Simulation summary

| Formula | System | Method | Vertical ionization energy [eV] |
|---|---|---|---|
| gaseous B2(OH)4 | name: tetrahydroxydiboron | B2GP-PLYP-D3(BJ)//ωB97X-D3(BJ) | 10.87 |